La5ZrZn6Sn6 (space group P3), large pair separation
functional: r²SCAN+SOC
average DOS within approximately ±0.4 eV of the Fermi level: 0.342 states/eV per atom

In2Al3P3Sb2 (space group R3m), Cd substituting for In (next to 1 P and 3 Sb), 1/8 substitution
functional: DFT-HSE06
remark: doubtful: it includes the strain energy of another functional's geometry
substitution energy: 0.1 eV

Mg2Cd2S3Se(010) (space group Cm), 8.2 Å slab
functional: DFT-PBEsol
computed band gap: 2.3 eV

ordered Mg0.8Zn0.2Y (space group P4/mmm), Ca substituting for Y (site 2 of 3), 5% Ca-doped
functional: DFT-PBEsol
average DOS within approximately ±0.4 eV of the Fermi level: 1.006 states/eV per atom

Ba2Au3Si (space group Pmm2), Zn substituting for Au (next to 2 Si), 1/12 substitution
functional: DFT-PBEsol
average DOS within approximately ±0.4 eV of the Fermi level: 0.555 states/eV per atom

Zr3S2Te4 (space group P3m1)
functional: rVV10
remark: doubtful
average DOS within approximately ±0.4 eV of the Fermi level: 0.336 states/eV per atom

Au3Bi5Sb(10-10) (space group P31m), 5.9 Å slab
functional: DFT-r2SCAN
remark: doubtful
work function: 4.1 eV

RhAg2Zn5(100) (space group I4/mmm), 9.8 Å slab
functional: DFT-r2SCAN
surface energy per unit area: 1.2 J m-2

TaRhSi (space group Pnma), (100) surface, 9.5 Å film
functional: DFT-r2SCAN
work function: 4.8 eV

SrCaCu2F8 (space group I-4), In substituting for Cu (site 2 of 2), 1/8 substitution
functional: DFT-r2SCAN
computed largest gap near EF: 1.970 eV
computed energy separation between the highest filled and lowest empty states: 0.140 eV

CoNi2Zn(100) (space group I4/mmm), 7.1 Å slab
functional: DFT-PBEsol
work function: 4.8 eV

ScOsGe(10-10) (space group P-62m), 6.0 Å slab
functional: HSEsol
computed band gap: 0.0 eV

delta-Pd2Al3 (space group P-3m1), Pb substituting for Al (11-fold site), 1 in 27
functional: DFT-r2SCAN
average DOS within approximately ±0.4 eV of the Fermi level: 0.226 states/eV per atom

FrAg3S2 (space group P-3m1)
functional: PET-MAD-S 1.6 (machine-learned potential)
remark: doubtful: it relaxed to a cell whose proportions differ from the given one's by over 8%
average volume per atom: 32 Å3/atom

CoNi3Cu2Al6 (space group Amm2), neutral Al-on-Ni antisite (site 1 of 3), 24-atom cell
functional: DFT-r2SCAN
average DOS within approximately ±0.4 eV of the Fermi level: 0.260 states/eV per atom
DOS spin polarization near EF: -9.13 %
M_tot per cell: 1.496 μ_B
maximum local spin moment: 0.908 μ_B

Ag5Cu (space group P-3m1)
functional: optPBE-vdW
average DOS within approximately ±0.2 eV of the Fermi level: 0.270 states/eV per atom